Computed values

r²SCAN run on Y2Cr2C3 (space group C2/m) finished: total magnetic moment per atom = 0.00 μB per atom
r2SCAN+rVV10 with HSE06 band edges run on Pnma Sb2S3(101) on F-43m SiGe(110), fit 2 finished: Ev(Sb2S3) - Ev(SiGe) = -0.857 eV, Ec(Sb2S3) - Ec(SiGe) = -0.0802 eV
r2SCAN+rVV10 run on litharge-structured PbO(001)–CuAu(101) interface (remark: this method failed a lab check: a work of adhesion's change between two substrates) finished: W_sep = 0.670 J/m^2, adhesion work (no more than twice the surface energy of the metal) = 0.674 J/m^2, Young–Dupré contact angle = 121 deg
r2SCAN+rVV10 run on P-3m1 Ti2O(0001) on Fm-3m Cu(111) finished: W_sep = 4.08 J/m^2, shortest interatomic distance across the interface = 2.43 Å, V_CPD = -0.172 eV
r2SCAN with HSE06 band edges run on Ni3Sr/amorphous HfO2 stack (remark: a learned potential made the glass; doubtful) finished: ΦBp = 4.50 eV
HSE06 + spin-orbit coupling run on interface of Al0.125Ga0.875As0.4375P0.5625 with GaAs0.1875P0.8125, strained to GaAs (001) finished: Ec(GaAs0.1875P0.8125) - Ec(Al0.125Ga0.875As0.4375P0.5625) = -0.104 eV, Ev(Al0.125Ga0.875As0.4375P0.5625) - Ev(GaAs0.1875P0.8125) = -0.0116 eV, calculated band gap of Al0.125Ga0.875As0.4375P0.5625 = 1.75 eV, calculated band gap of GaAs0.1875P0.8125 = 1.63 eV
r²SCAN run on Zr5Si3/AlSb(001) finished: interface energy per unit area = 0.581 J/m^2
r2SCAN+rVV10 run on P4/mmm TiAl(101) on Pnma Mg2SiO4(100) (remark: this method failed a lab check: work of separation) finished: W_sep = 1.09 J/m^2
r2SCAN+rVV10 run on cubic CoAl(110) on a fcc Al(110) substrate finished: W_sep = 3.69 J/m^2, shortest interatomic distance across the interface = 2.41 Å, V_CPD = 0.831 eV
r2SCAN+rVV10 run on monoclinic Al2O3(100) on a grossite CaAl4O7(100) substrate finished: W_sep = 0.826 J/m^2, shortest interatomic distance across the interface = 1.89 Å, dipole-induced potential shift at the interface = 0.970 eV
r2SCAN+rVV10 run on I4/mmm Ba2PbO4(001) on F-43m NbRuSb(100) finished: W_sep = 2.57 J/m^2, shortest interatomic distance across the interface = 1.91 Å, dipole-induced potential shift at the interface = -1.79 eV
r2SCAN+rVV10 run on ZrO2-terminated cubic perovskite-structured BaZrO3(001)–Ta(110) interface (remark: this method failed a lab check: a work of adhesion's change between two substrates) finished: W_sep = 1.84 J/m^2, adhesion work (no more than twice the surface energy of the metal) = 1.84 J/m^2, Young–Dupré contact angle = 111 deg